DFT results

* reaction Ru(acac)2(CO)2* → Ru(CH3C(O)CHC(CH2)O)(acac)(CO)2* + H* on Ru(0001) precovered with 5.0 H per nm², 1.59 nm² cell, acac: acetylacetonate: r²SCAN+rVV10//rev-vdW-DF2 (remark: the same calculation in rev-vdW-DF2 missed its lab check on clean surfaces' barriers; the search may have missed a lower arrangement of the layer; the top lies below the separated reactants or products) forward activation barrier from the adsorbed reactant -0.02 eV, difference in gas-referenced transition-state energy between the covered and clean surfaces (covered − clean) 0.20 eV